Simulation summary

- aqueous oxidation of the Si-Sb bond of SiH2(OH)-SbH2 (a cluster model of antimony-doped silicon) by peracetic acid, stepwise oxidation mechanism, 3 additional explicit waters, etchant concentration 1 mol/L: ωB97M-V/SMD//B3LYP-D4 (remark: this method missed its lab check; B3LYP-D4 and ωB97M-V disagree, so the saddle may be misplaced) maximum Gibbs energy rise from the reactants or any minimum to a later transition state at 25 °C 91.1 kJ mol⁻¹, log10 of the pseudo-first-order Eyring rate constant per bond in s⁻¹ at 25 °C and 1 mol/L etchant -3.2, log10 of the bimolecular Eyring rate constant per bond (L mol⁻¹ s⁻¹, 25 °C, dilute limit) -3.2
- aqueous cleavage of the Sn-O bond of Sn(OH)3-OIn(OH)2(H2O) (a cluster model of an oxide of In, Ga, Zn or Sn, such as IGZO or ITO) by H2O2 (keeping its O-O bond), 1 M etchant, 3 more waters treated explicitly, bond from the metal to the incoming group forms first: PBE0-D3(BJ)/SMD//B3LYP-D4 (remark: this method missed its lab check; the metal has fewer neighbors than in many solids, so may react far more easily than its film; the metal may hold too few waters; ωB97M-V's barriers on metals are below measured ones; forms with a further bridge, which can be much lower, were left out) maximum Gibbs energy rise from the reactants or any minimum to a later transition state at 25 °C 40.5 kJ mol⁻¹, log10 of the pseudo-first-order Eyring rate constant per bond in s⁻¹ at 25 °C and 1 mol/L etchant 5.7
- the aqueous oxidation of the Si-Si bond of Si(SiH3)2(OH)-SiH3 (a cluster model of silicon) by H2O2, 6 further explicit waters, etchant at 1 mol/L, an alternative to the lowest path found, multistep oxidation: ωB97M-V/C-PCM//B3LYP-D4 (remark: this method missed its lab check) maximum Gibbs energy rise from the reactants or any minimum to a later transition state at 25 °C 98.6 kJ mol⁻¹
- reaction Si(OH)F<sub>2</sub>-OSiH<sub>3</sub> + HO<sub>2</sub>⁻ (aq, Si-O cleavage, anion O-O bond kept, SiO<sub>2</sub> cluster model), 3 additional explicit waters, etchant concentration 1 mol/L, associative mechanism, alternative to the lowest-energy path located: DLPNO-CCSD(T)/CBS//B3LYP-D4 plus ωB97M-V/SMD solvation (remark: this method missed its lab check) maximum Gibbs energy rise from the reactants or any minimum to a later transition state at 25 °C 85.8 kJ mol⁻¹
- the aqueous cleavage of the Si-O bond of Si(OSiH3)2(NH2)-OSiH3 (a cluster model of silicon oxynitride) by H3PO4, 3 further explicit waters, etchant at 1 mol/L, associative path: ωB97M-V/C-PCM//B3LYP-D4 (remark: this method missed its lab check; probably overstates the barrier, as another protonated group would leave first) maximum Gibbs energy rise from the reactants or any minimum to a later transition state at 25 °C 55.0 kJ mol⁻¹, log10 of the pseudo-first-order Eyring rate constant per bond in s⁻¹ at 25 °C and 1 mol/L etchant 3.2
- OH⁻-induced rupture of the Si–H bond of Si(OH)<sub>2</sub>F-H in aqueous media, 3 additional explicit waters, etchant concentration 1 mol/L, associative mechanism, alternative to the lowest-energy path located: LC-ωPBE-D3(BJ)/SMD//B3LYP-D4 (remark: this method missed its lab check) maximum Gibbs energy rise from the reactants or any minimum to a later transition state at 25 °C 61.1 kJ mol⁻¹
- the aqueous cleavage of the Sn-O bond of Sn(OH)3-OGa(OH)2(H2O) (a cluster model of an oxide of In, Ga, Zn or Sn, such as IGZO or ITO) by H2O2 (keeping its O-O bond), 3 further explicit waters, etchant at 1 mol/L, an alternative to the lowest path found, a path on which the metal first binds the new group: ωB97M-V/C-PCM//B3LYP-D4 (remark: this method missed its lab check; the metal has fewer neighbors than in many solids, so may react far more easily than its film; the metal may hold too few waters; ωB97M-V's barriers on metals are below measured ones; forms with a further bridge, which can be much lower, were left out) maximum Gibbs energy rise from the reactants or any minimum to a later transition state at 25 °C 66.4 kJ mol⁻¹
- aqueous oxidation of the Si-H bond of Si(SiH3)(CH3)(OH)-H (a cluster model of silicon with carbon) by peracetic acid, etchant conc. 1 M, 3 added explicit waters, alternate to the lowest path located, single-step oxidation mechanism: LC-ωPBE-D3(BJ)/SMD//B3LYP-D4 (remark: this method missed its lab check) maximum Gibbs energy rise from the reactants or any minimum to a later transition state at 25 °C 145.2 kJ mol⁻¹
- the aqueous cleavage of the Si-F bond of Si(OSiH3)3-F (a cluster model of fluorinated SiO2) by water (helped by NH3), 3 further explicit waters, etchant at 1 mol/L, an alternative to the lowest path found, associative path: r2SCAN-D4/SMD//B3LYP-D4 (remark: this method missed its lab check) maximum Gibbs energy rise from the reactants or any minimum to a later transition state at 25 °C 52.6 kJ mol⁻¹
- Si-N cleavage reaction in the SiN_x wet etch by aqueous H<sub>3</sub>PO<sub>4</sub> (model cluster Si(NHSiH<sub>3</sub>)<sub>2</sub>F-NHSiH<sub>3</sub>), 3 extra explicit H2O, [etchant] = 1 M, associative pathway: ωB97M-V/C-PCM//B3LYP-D4 (remark: this method missed its lab check; ωB97M-V's Si-N barriers are far below those from measured etch rates) maximum Gibbs energy rise from the reactants or any minimum to a later transition state at 25 °C 47.1 kJ mol⁻¹, log10 of the pseudo-first-order Eyring rate constant per bond in s⁻¹ at 25 °C and 1 mol/L etchant 4.5
- H<sub>2</sub>PO<sub>4</sub>⁻ attack on an In(OH)<sub>2</sub>(H<sub>2</sub>O)-OIn(OH)<sub>2</sub>(H<sub>2</sub>O) cluster representing In<sub>2</sub>O<sub>3</sub> with In–O bond rupture in aqueous medium, 1 M etchant, 3 more waters treated explicitly, bond from the metal to the incoming group forms first: ωB97M-V/SMD//B3LYP-D4 (remark: this method missed its lab check; the metal has fewer neighbors than in many solids, so may react far more easily than its film; the metal may hold too few waters; ωB97M-V's barriers on metals are below measured ones; forms with a further bridge, which can be much lower, were left out) maximum Gibbs energy rise from the reactants or any minimum to a later transition state at 25 °C 46.8 kJ mol⁻¹, log10 of the pseudo-first-order Eyring rate constant per bond in s⁻¹ at 25 °C and 1 mol/L etchant 4.6
- Si(NHSiH<sub>3</sub>)(OH)<sub>2</sub>-NHSiH<sub>3</sub> + H<sub>3</sub>O⁺ acid hydrolysis reaction in water (Si–N cleavage, silicon nitride cluster model), 3 additional explicit waters, etchant concentration 1 mol/L, associative mechanism, alternative to the lowest-energy path located: r2SCAN-D4/SMD//B3LYP-D4 (remark: this method missed its lab check; ωB97M-V's Si-N barriers are far below those from measured etch rates) maximum Gibbs energy rise from the reactants or any minimum to a later transition state at 25 °C 45.4 kJ mol⁻¹
- the aqueous cleavage of the Si-C bond of SiF3-CH2SiH3 (a cluster model of SiC or SiCO) by HF, 3 further explicit waters, etchant at 1 mol/L, associative path: LC-ωPBE-D3(BJ)/SMD//B3LYP-D4 (remark: this method missed its lab check) maximum Gibbs energy rise from the reactants or any minimum to a later transition state at 25 °C 141.4 kJ mol⁻¹, log10 of the pseudo-first-order Eyring rate constant per bond in s⁻¹ at 25 °C and 1 mol/L etchant -12.0
- H<sub>3</sub>PO<sub>4</sub>-mediated Ge–S bond scission in the GeS<sub>2</sub> model cluster GeH<sub>2</sub>(OH)-SGeH<sub>3</sub> in water, reactants plus 3 explicit H2O, etchant conc. 1 M, direct non-adduct route: ωB97M-V/SMD//B3LYP-D4 (remark: this method missed its lab check) maximum Gibbs energy rise from the reactants or any minimum to a later transition state at 25 °C 86.2 kJ mol⁻¹, log10 of the pseudo-first-order Eyring rate constant per bond in s⁻¹ at 25 °C and 1 mol/L etchant -2.3, log10 of the bimolecular Eyring rate constant per bond (L mol⁻¹ s⁻¹, 25 °C, dilute limit) -2.3
- aqueous cleavage of the Si-O bond of Si(OH)2-O in the ring Si(OH)2O(SiH2O) (a cluster model of strained SiO2) by water, neat H₂O, associative path, 3 added explicit H₂O: ωB97M-V/C-PCM//B3LYP-D4 (remark: this method missed its lab check) maximum Gibbs energy rise from the reactants or any minimum to a later transition state at 25 °C 43.4 kJ mol⁻¹, base-10 logarithm of the per-bond Eyring rate (s⁻¹) in neat water at 25 °C 5.2
- the aqueous cleavage of the Si-O bond of SiF3-OSiH3 (a cluster model of SiO2) by two HF, 3 further explicit waters, etchant at 1 mol/L, its parts already together, associative path: ωB97M-V/SMD//B3LYP-D4 (remark: this method missed its lab check) maximum Gibbs energy rise from the reactants or any minimum to a later transition state at 25 °C 28.5 kJ mol⁻¹, log10 of the Eyring rate constant per bond (s⁻¹) at 25 °C and 1 M preassociated etchant 7.8